formula  space group  system  functional  remark  result
bare TiN(100)  -  reaction MoCp2H2 → MoH2(C5H5)* + C5H5* (MoCp2H2 = bis(cyclopentadienyl)dihydridomolybdenum) at a full inhibitor layer of acetic acid (bound by AcOH → C2H3O2* + ½ H2; 5.6 per nm²), 1.78 nm² cell, gas at 10 Pa  transition-state theory on r²SCAN+rVV10  not checked against measurements; from a constrained structure, not a true saddle; the final products' energy is unknown; with estimated vibrations  log10 of the net turnover frequency in s⁻¹ at 150 °C, neglecting competing reactions -52.0; log10 of the net turnover frequency in s⁻¹ at 250 °C, neglecting competing reactions -42.2; log10 of the net turnover frequency in s⁻¹ at 350 °C, neglecting competing reactions -35.6
bixbyite La$_{2}$O$_{3}$  -  Li$_\text{i}$ center, dopant-favourable growth limit, μ_Li − μ_Li(elemental) = 0 eV  r²SCAN with HSE06 band edges  a lower state may be missing; not checked against measurements  formation energy E$_{f}$ of the defect with charge +1 for a Fermi level at the top of the valence band -3.63 eV; formation energy with the Fermi level at midgap -1.17 eV
dissociation of aqueous [Mg(NH$_{2}$OH)(H$_{2}$O)$_{5}$]²⁺ into [Mg(NH$_{2}$OH)(OH)(H$_{2}$O)$_{4}$]⁺ and H⁺  -  ligand, in any protonation state: hydroxylamine  ωB97M-V/C-PCM//B3LYP-D4 with no outer waters and a literature proton hydration energy  the same calculation in ωB97M-V/SMD missed its lab check  pK_a at 25 °C 5.2
gaseous NiPr2  -  name: diisopropylaminyl radical  CCSD(T)//ωB97X-D3(BJ)  -  EA_adiab 0.82 eV
supported Co3 cluster on CH$_{3}$-modified SiO$_{2}$(101) (α-cristobalite phase, Si-CH$_{3}$ density 4.9 nm⁻²)  -  most stable structure located, not reacted with the substrate  DFT-PBEsol  the same calculation in r2SCAN+rVV10 missed its lab check; an atom lies within the surface; rests on an intact structure that is metastable against reacting with the surface; the flat form isn't level  average adatom–adatom binding energy per atom of the cluster, isolated-adatom reference (positive = attractive) 2.05 eV; detachment energy of one atom to an isolated adatom 3.10 eV; excess energy per atom relative to the bulk metal 3.31 eV; energy released per atom on forming the adsorbed cluster from free gas-phase atoms (positive if exothermic) 2.51 eV
an O vacancy in amorphous In-Ga-Zn oxide (In:Ga:Zn = 1:3:2)  -  168-atom sample no. 1  HSE06 + transition-state theory with r²SCAN prefactors  a learned potential made the glass; not checked against measurements; corrected for the glass's own relaxation  activation energy of the defect's diffusivity at charge +2, 100 to 400 °C 1.62 eV; log10 of the Arrhenius prefactor of the diffusivity in cm²/s for charge +2 between 100 and 400 °C -1.6
L10 InMg  -  cell and coordinates from the r²SCAN meta-GGA  PBEsol + Boltzmann transport with a constant mean free path  not checked against measurements  transverse orbital magnetoresistance ratio averaged over three axes for field times mean free path of 100 T nm 1.1 %; transverse orbital magnetoresistance ratio averaged over three axes for field times mean free path of 1000 T nm 24 %; orbital Δρ$_{∥}$/ρ$_{0}$ averaged over three axes at Bℓ = 100 T·nm 0.36 %; orbital Δρ$_{∥}$/ρ$_{0}$ averaged over three axes at Bℓ = 1000 T·nm 6.1 %
2,2,6,6-tetramethyl-3,5-heptanedione (enol) adsorbed on Mo(110), with half a layer of O in threefold hollows (2×1)  -  non-dissociative adsorption, θ = 0.55 nm⁻²  rev-vdW-DF2  not checked against measurements; at best metastable, as a reacted form is lower in r2SCAN+rVV10  E$_{ads}$ (negative for stable adsorption) -1.05 eV
O at the coherent twin boundary of a Σ3 (111)[1$\bar{1}$0] symmetric tilt bicrystal of fcc Cu  -  interstitial solute, areal density 6.02 nm⁻²  r²SCAN + Landauer transport  this method missed its lab check on pure metals' clean boundaries  added area-specific resistance vs. the undoped boundary 1.44 fΩ m²; area-specific resistance 1.46 fΩ m²; 1 − T̄ (T̄ = mean electron transmission probability) 62.0 %; area-normalised Landauer conductance, G/A 0.4238 ×10¹⁵ S/m²
BCl$_{3}$(ads) on clean Ta(110)  -  coverage 0.81 per nm², reacted: split into BCl (on Ta) and 2 × Cl (on Ta), 2 B-Cl bonds opened  vdW-DF2  the same calculation in r2SCAN+rVV10 missed its lab check; other products may be lower  E$_{ads}$ for reactive adsorption from the gas phase (negative if exothermic) -4.00 eV
diamond cubic Si  Fd$\bar{3}$m, no. 227  V$_\text{Si}$–V$_\text{Si}$ complex, charge -1, spin 1/2, about Cs symmetry, nucleus: Si with 3 Si at 2.34 to 2.35 Å, with the most spin  r²SCAN on HSE06 geometries  the ground state is unsure; may not be the lowest state of this charge; may be spin-contaminated; not the lowest state that a search found  atomic spin population (Voronoi partitioning) 0.386 electrons
gas-phase ion-pair dissociation e⁻ + TiOF$_{2}$ → TiF$_{2}$⁺ + O⁻ + e⁻  -  -  ωB97M-V//ωB97X-D3(BJ)  not checked against measurements; unsure, as CCSD(T) disagrees  reaction threshold energy from thermochemistry at 0 K 12.88 eV
Cl abstraction from Cp2ScCl* by AlH(CH$_{3}$)$_{2}$* yielding Cp2Sc* and AlH(CH$_{3}$)$_{2}$Cl* on the Al/Sc termination of Al$_{3}$Sc(111)  -  -  rev-vdW-DF2  this method puts whole depositions too far uphill  ΔE$_{rxn}$ (species adsorbed separately) 0.09 eV
H$_{2}$PO$_{4}$⁻-assisted hydrolysis of the Si–N bond in Si(OH)$_{3}$-NHSiH$_{3}$ (a silicon nitride cluster model) in aqueous solution  -  associative attack at 1 molar etchant, with 3 more water molecules included explicitly  LC-ωPBE-D3(BJ)/SMD//B3LYP-D4  this method missed its lab check  G$_{rel}$ of the reactant complex (RC) at 25 °C, with the infinitely separated reactants set to zero 8.2 kJ mol⁻¹; Gibbs free energy change at 25 °C from the separated reactants to transition state 1 (Si-O bond-forming step) 53.7 kJ mol⁻¹; Gibbs free energy of the first intermediate (adduct) relative to the separated reactants at 25 °C 36.4 kJ mol⁻¹; Gibbs free energy of the second intermediate (adduct) relative to the separated reactants at 25 °C 18.4 kJ mol⁻¹; ΔG(TS3, Si–N cleavage) vs. separated reactants at 25 °C 35.7 kJ mol⁻¹; relative free energy of the product complex (PC) at 25 °C, with the sum of the isolated reactants set to zero -27.8 kJ mol⁻¹
sinoite (N$_{2}$OSi$_{2}$)  -  H$_\text{i}$ center, lowest-energy configuration for each charge state  DFT-HSE06  not checked against measurements  variation in defect formation energy with Fermi level at the top of the valence band, charge state -1, isotropic volume change of -1.5% 71 meV; variation in defect formation energy with Fermi level at the top of the valence band, charge state -1, isotropic volume change of +1.5% -64 meV; formation enthalpy change of the defect in charge state -1 with -2% equibiaxial strain in the (001) plane, Fermi energy at the valence-band edge 232 meV; formation enthalpy change of the defect in charge state -1 with +2% equibiaxial strain in the (001) plane, Fermi energy at the valence-band edge -184 meV; ΔE^f (q = -1, E$_{F}$ = E$_{v}$, σ ∥ [100], ε = -1%) 77 meV; ΔE^f (q = -1, E$_{F}$ = E$_{v}$, σ ∥ [100], ε = +1%) -83 meV
TS2 (Si(OH)$_{3}$-OSi(OH)F$_{2}$ + HF, Si–O cleavage, SiO$_{2}$ cluster model, aq.)  -  3 further explicit waters, etchant at 1 mol/L, associative path; at this point: Si-O breaks and H transfer  B3LYP-D4/C-PCM  -  silicon–oxygen separation along the bond to the leaving group 2.134 Å; magnitude of the unstable-mode frequency 70 cm-1
gaseous GaCl(AsH3)⁻  -  doublet, anion of: (arsine)chlorogallium  ωB97X-D3(BJ)  -  net Hirshfeld charge on the Ga atom -0.43 e; net Hirshfeld charge on the Cl atom -0.47 e; Hirshfeld charge on the arsine ligand -0.10 e; net Hirshfeld spin population at the Ga site 0.84; net Hirshfeld spin population at the Cl site 0.05; Hirshfeld spin population on the arsine ligand 0.11
the reaction HCOOH* → CHOH* + O* on Ir(111) precovered with 11.6 F per nm²  -  1.03 nm² cell  RPBE//rev-vdW-DF2  -  transition-state energy relative to the adsorbed reactant 2.05 eV; reverse barrier referenced to the products adsorbed separately 1.44 eV; change in transition-state energy from the clean surface, with both energies relative to the gas 0.15 eV
amorphous Si$_{3}$N$_{4}$ surface with 4.3 NH$_{2}$ nm⁻² and 4.3 NH nm⁻²  -  reaction C2F3O2* + H2O → CF3COOH + OH* at a full inhibitor layer of CF3COOH (bound by CF3COOH + NH2* → C2O2F3* + NH3; 3.4 per nm²), 1.16 nm² supercell, gas pressure 10 Pa  transition-state theory on ωB97M-V//r²SCAN+rVV10  r2SCAN+rVV10 missed its lab check on layers' densities and losses; a higher saddle may lie on the way; its edge-sharing tetrahedra may be unusually reactive; one patch of a glass that a learned potential made; the slab has a lower form  Arrhenius activation energy referenced to the adsorbed state at 250 °C 0.75 eV; base-10 logarithm of the unimolecular rate constant from the adsorbed state in s⁻¹ at 250 °C 3.6; base-10 logarithm of the reverse rate coefficient in s⁻¹ at 250 °C 2.3; log10 of the probability of reaction per gas-surface collision at 250 °C -7.0
an isolated pair of neutral Mg and Ca atoms  -  lowest electronic state found, spin-unrestricted  scalar-relativistic MP2  unlike r2SCAN's  difference between the numbers of majority- and minority-spin electrons at 0.125 Å 0.00; difference between the numbers of majority- and minority-spin electrons at 0.15 Å 0.00; difference between the numbers of majority- and minority-spin electrons at 0.2 Å 2; difference between the numbers of majority- and minority-spin electrons at 0.8 Å 2; difference between the numbers of majority- and minority-spin electrons at 0.9 Å 2; difference between the numbers of majority- and minority-spin electrons at 1 Å 2
the reaction Ru(PhEt)(chd)* → Ru(chd)* + PhEt* on Ru(0001) precovered with 5.0 O per nm²  -  1.59 nm² cell, PhEt: ethylbenzene, chd: 1,3-cyclohexadiene  rev-vdW-DF2  this method missed its lab check on clean surfaces' barriers; the clean surface's value is doubtful; DFT didn't follow the whole path; the saddle is mainly another motion than the bond's breaking  change in transition-state energy from the clean surface, with both energies relative to the gas -0.21 eV
adsorbed TaCl$_{5}$ on a bare β-Ga$_{2}$O$_{3}$ (010) surface  -  coverage 0.73 per nm², reacted: split into TaCl4 (on Ga and O) and Cl (on Ga), 1 Ta-Cl bond opened  HSE06-D3//r²SCAN+rVV10  not checked against measurements; the surface is metastable, as it has a lower form; other products may be lower  E$_{ads}$ for reactive adsorption from the gas phase (negative if exothermic) -5.46 eV
perovskite-type SrTiO$_{3}$ in which barium replaces 3 of the strontium atoms in 4 formula units  -  lowest arrangement found, (111) film at 0% biaxial strain, space group Pm, pseudocubic axes a ≤ b ≤ c  r²SCAN+rVV10  not checked against measurements; for one orientation of the dopants  a-axis length 3.967 Å; unit cell parameter b 3.983 Å; lattice parameter c 3.983 Å; volume per formula unit 62.92 Å³; average cation–anion–cation bond angle between linked octahedra 173.0 °; greatest deviation of any interaxial angle from 90° 0.1 °
hydrogenated amorphous silicon carbonitride (SiCN:H) with 39% H (modelled as Si36N22C28H54)  -  reaction Si-C + NH3 → Si-NH2 + H-C of one molecule with one Si-C bond, at one 1.92 Å bond picked for a low transition state, with the attacked Si bonded to 2 N and 2 C, and the leaving C to 1 H and 3 Si at angles of 93°, 102° and 146° to the bond  PBE0-D3(BJ) on r²SCAN+rVV10 geometries  the glass is a bond-switching model  theoretical Γ-point band gap of the cell before the molecule is introduced 5.49 eV; theoretical band gap E$_{g}$ of the simulation cell (Γ point, pre-reactive complex) 5.46 eV; theoretical Γ-point band gap of the cell at the transition state 4.99 eV; theoretical cell bandgap at the Γ point after the reaction 5.46 eV
gaseous SeI  -  name: selenium monoiodide  ωB97X-D3(BJ)  -  zero-point energy correction 0.018 eV; vibrational frequency (harmonic) 294 cm-1
H-covered Si(001)-2×1, with its top three layers of Ge  -  reaction H* + H* → H2(g) (recombinative desorption) at neighbouring atoms of two dimers in one row (Ge-H and Ge-H), in-plane supercell area 2.36 nm²  HSE06-D3(BJ)//r²SCAN+rVV10  not checked against measurements  ΔE$_{rxn}$ (separated products) 1.70 eV; reaction energy with products still adsorbed 1.72 eV; product desorption energy -0.02 eV
MgO  Fm$\bar{3}$m, no. 225  tensile loading in the [111] direction, uniaxial stress state  DFT-r2SCAN  past the first instability in r2SCAN  true tensile stress σ at ε = 32.5% 76.1 GPa; true tensile stress σ at ε = 35% 77.7 GPa; true tensile stress σ at ε = 37.5% 78.7 GPa; true tensile stress σ at ε = 40% 79.1 GPa; true tensile stress σ at ε = 42.5% 79.3 GPa; true tensile stress σ at ε = 45% 79.1 GPa
one Ca atom on free-standing monolayer 1H-WS2 with one S vacancy in the upper face  -  -  HSE06+rVV10 on r²SCAN+rVV10 geometries  the same calculation in r2SCAN+rVV10 missed its lab check  binding strength at the deepest site, measured from the isolated atom (positive if bound) 3.51 eV; transition-state energy for penetration relative to the free atom 5.20 eV; relative energy of the deepest site (zero: adatom on pristine sheet) -2.55 eV; energy at the through-sheet saddle point with respect to an adatom on the defect-free sheet 6.16 eV
Br adsorbed on clean Al(111), coverage 14.5 nm⁻²  -  reaction 1/2 Br2(g) → Br(surface), 0.83 nm² slab cell  RPBE//r²SCAN+rVV10  r2SCAN+rVV10 missed its lab check; a rebuilt layer, which a real surface needn't reach  mean energy change of the reaction on going from zero to this coverage -1.29 eV; mean reaction energy between 10.9 nm⁻² and this coverage -0.99 eV
Si$_{3}$Ge (space group P-4m2) with 4.17% of the Si atoms replaced by Sb (1.5×10²¹ cm⁻³)  -  ordered alloy, periodic array of neutral dopants, site beside 2 Si and 2 Ge, at the undoped r2SCAN lattice, site symmetry mm2  DFT-r2SCAN  the same calculation in HSE06 missed its lab check; another form is close in energy, and other methods may prefer it  SOC-induced change in the optical effective mass (undoped host, rigid-band approximation, same electron concentration) 0.0 %
gas-phase dissociation Si(allyl)Cl3⁻ → SiCl3 + allyl⁻  -  -  ωB97M-V//ωB97X-D3(BJ)  not checked against measurements  D(0 K) 3.23 eV
bare NiAl(110)  -  surface Al atom (bonded to 6 Ni and 4 Al, and to I of the adsorbate; level with the adsorbate-free surface's top heavy atom; one of 2 alike) beside reacted TiI4 (split into I3Ti (on Ni) and I (on Al and Ni)), coverage 1.08 per nm²  PBEsol ΔSCF on r²SCAN+rVV10 geometries  its lab check passed, but had no case like this; its calibration, in a metal, may not carry over; other products may be lower  binding energy of the Al 2p3/2 photoemission line (zero at the Fermi level, calibrated using one measured line) 72.69 eV